Calculated properties

α-cristobalite SiO2(101) with 4.9 single silanols per nm², band of the wag of CH2 bonded to C and N (mixed with the umbrella of CH3 bonded to C; the lower in wavenumber of 2 such; one mode per cell) at the reacting site after the step O-H* + SiMe3(NEt2) → O-SiMe2(NEt2)* + CH4, 1.6 nm² cell / DFT (PBEsol) (remark: not checked against measurements; the product may have lower forms; rough, from few k-points) / infrared intensity (per cell, summed over both in-plane directions): 9.1 km/mol